DFT results

| Formula | Theory | Remark | Calculated insulator gap [eV] |
|---|---|---|---|
| a-Si2Y2O7/4H-SiC insulator-semiconductor interface | dielectric-dependent PBE0 | a learned potential made the glass | 7.29 |
| amorphous Er0.5Ta0.5O1.71N0.19 on 4H-SiC | dielectric-dependent PBE0 | a learned potential made the glass; 4f levels left out | 5.03 |
| a-Sc0.8Zn0.2O1.4/4H-SiC insulator-semiconductor interface | dielectric-dependent PBE0 | a learned potential made the glass | 5.46 |
| a-Hf2Y2O7/GaN insulator-semiconductor interface | dielectric-dependent PBE0 | a learned potential made the glass | 6.18 |
| a-Ge2Sc2O7/GaN insulator-semiconductor interface | dielectric-dependent PBE0 | a learned potential made the glass | 5.99 |
| a-Al2Hf2O7/4H-SiC insulator-semiconductor interface | dielectric-dependent PBE0 | a learned potential made the glass | 6.64 |
| a-Nb0.7Si0.3O2.35/4H-SiC insulator-semiconductor interface | dielectric-dependent PBE0 | a learned potential made the glass | 5.71 |
| a-Al0.8B0.2N/GaN insulator-semiconductor interface | dielectric-dependent PBE0 | a learned potential made the glass | 4.22 |
| a-Ca2Sc2O5/4H-SiC insulator-semiconductor interface | dielectric-dependent PBE0 | a learned potential made the glass | 5.65 |
| a-Sc0.9Sr0.1O1.45/4H-SiC insulator-semiconductor interface | dielectric-dependent PBE0 | a learned potential made the glass | 5.91 |
| a-La0.8Si0.2O1.37N0.15/GaN insulator-semiconductor interface | dielectric-dependent PBE0 | a learned potential made the glass | 4.67 |
| amorphous Mg0.7Be0.3O1 on GaN | dielectric-dependent PBE0 | a learned potential made the glass | 6.32 |
| a-Y0.8P0.2O1.7/4H-SiC insulator-semiconductor interface | dielectric-dependent PBE0 | a learned potential made the glass | 6.32 |
| amorphous Hf0.5Si0.5O1.45N0.36 on GaN | dielectric-dependent PBE0 | a learned potential made the glass | 5.80 |
| amorphous Al0.8Ga0.2O1.09N0.27 on GaN | dielectric-dependent PBE0 | a learned potential made the glass | 5.20 |
| amorphous Al0.6Ti0.4O1.7 on GaN | dielectric-dependent PBE0 | a learned potential made the glass | 5.85 |